At the HSEsol level, the (001) surface plane of Sr<sub>2</sub>Sn (Pnma) (15.0 Å thin film) shows a computed E<sub>g</sub> of 0.41 eV.
At the SOGGA11 level, silver substituting for rhodium in TaRhSi (Pnma) (with 25% silver) shows an average DOS within approximately ±0.4 eV of the Fermi level of 0.457 states/eV per atom.